compound; symmetry; system; theory; remark; result
Ba3NaSbO6; R-3c, rhombohedral; neutral antimony vacancy (V_Sb), supercell of 44 atoms; r2SCAN; -; "calculated largest energy gap near the Fermi level 2.747 eV; calculated ε(lowest unoccupied) − ε(highest occupied) 0.663 eV"
Al3GaMg2O8; R3m, rhombohedral; neutral aluminum-on-magnesium antisite defect (Al_Mg) (4-fold site), supercell of 56 atoms; N12; -; "calculated largest energy gap near the Fermi level 3.777 eV; calculated ε(lowest unoccupied) − ε(highest occupied) 0.000 eV"
Co2NbHf3; P4/mmm, tetragonal; -; PBEsol; -; "cell parameter a 3.162 Å; length of lattice vector c 9.862 Å; volumetric mass density 12.57 g/cm³; nearest-neighbor distance averaged over all atoms 2.738 Å; average distance between Hf and its 14 nearest neighbours 2.961 Å"
Pt4Pd5In4; P-1; Al substituting for In, 1 in 8; HSE06; -; near-Fermi-level density of states (DOS, window half-width ≈ 0.4 eV) 0.317 states/eV per atom
Cd6SSe4Te; C2, monoclinic; -; Stillinger-Weber (force field); -; "shear modulus (VRH average) 30.08 GPa; isotropic Young's modulus in the Voigt–Reuss–Hill (VRH) scheme 75.82 GPa; isotropic Poisson ratio (VRH) 0.260; longitudinal wave velocity of the polycrystalline aggregate 4.052 km s⁻¹; vt (polycrystal) 2.307 km s⁻¹; Debye temperature derived from elastic moduli 251.0 K"
Au5MgCa; I-4m2, tetragonal; -; HSE06; -; formation energy from the elements -0.53 eV per atom
AuPd14Sc; P4/mmm, tetragonal; neutral palladium vacancy (V_Pd) (site 3 of 5), 32 atoms per supercell, pure elements as reference; AM05; doubtful: it includes the strain energy of another functional's geometry; E_form 1.93 eV
ilmenite-type SnCaO3; -; lutetium substitutional on calcium (Lu_Ca), on 1 of 8 sublattice sites; r2SCAN; -; substitution energy E_sub 0.28 eV